Calculated properties

tetragonal SrPtSn2Si [I4mm]
functional: DFT (r2SCAN)
interband ε2 averaged over 800–2500 nm: 35

orthorhombic CuNiRhS4 [Imma]
functional: DFT (r2SCAN)
interband ε2 averaged over 800–2500 nm: 19

orthorhombic Hf5Ga6 [Cmmm]
functional: DFT (r2SCAN)
interband ε2 averaged over 800–2500 nm: 27

Sc4PTe2Se [P2/m]
functional: DFT (r2SCAN)
interband ε2 averaged over 800–2500 nm: 12

orthorhombic Mo12Ga2AlSi [Pmmm]
functional: DFT (r2SCAN)
interband ε2 averaged over 800–2500 nm: 48

tetragonal CaRu2P2 [I4/mmm]
functional: DFT (r2SCAN)
interband ε2 averaged over 800–2500 nm: 14

orthorhombic Hf4GaC2 [Cmcm]
functional: DFT (r2SCAN)
interband ε2 averaged over 800–2500 nm: 22

rhombohedral Mo2C [R-3m]
functional: DFT (r2SCAN)
interband ε2 averaged over 800–2500 nm: 29